When PbRu4Si3 [No. 146] is calculated with r2SCAN+rVV10, the atomic volume is 14.5 Å3/atom. When ordered AlSe0.5S0.5 [No. 164] (at the lattice parameters of Ga2SeS) is calculated with PET-OMAD-S+D3(BJ) (machine-learned potential), the lowest optical phonon frequency at Γ (imaginary shown as negative) is -51.74 cm⁻¹.